CTe2 (Pnma) by rVV10 => effective mass of electrons 0.74 m₀
MgHgZnCdS4 (Cm) by PBEsol+D3(BJ) (remark: doubtful: it includes the strain energy of another functional's geometry) => E_f -0.84 eV per atom